formula, symmetry, functional, CIELAB lightness, CIE a*, b*, colour coordinate C* (CIELAB)
Ge2 Sc3 Zn4, "P-62m, #189", r2SCAN meta-GGA, 78, -2, -1, 2
La2Ni2Si, Immm, r2SCAN meta-GGA, 79, 1, 1, 2
Mg5 Pt6 Zn1, "Immm, #71", r2SCAN meta-GGA, 85, -1, 6, 6
As1 Ge2 Zr5, "I4/mcm, #140", r2SCAN meta-GGA, 73, 1, 0.00, 1
Au3 Cu1 Ga2, "Pmmn, #59", r2SCAN meta-GGA, 87, 0.00, 8, 8
Sn2 Zn4 Zr3, "C2/m, #12", r2SCAN meta-GGA, 75, 1, 2, 2
Al3 Hf3 Rh2, "P-62m, #189", r2SCAN meta-GGA, 81, -1, 3, 4
Ga1 Ho6 Ni2, "Immm, #71", r2SCAN meta-GGA, 79, 1, 5, 5
Sr2Ca4Sb3F2, I4/mmm, r2SCAN+rVV10, 58, -5, -10, 11
B4 Ru5 Zn2, "Pbam, #55", r2SCAN meta-GGA, 76, 1, 2, 2
H3 Ir1 Sc1, "Cmcm, #63", r2SCAN meta-GGA, 66, 7, -7, 10
Ti3NiAl3Si2, P-62m, r2SCAN meta-GGA, 75, 2, 0.00, 2